First-principles data

- PtGeS (space group Pca21), share: 6: PBE0 with 6% exact exchange energy gap E_g from PBE0 with a mixing parameter of 6% 1.06 eV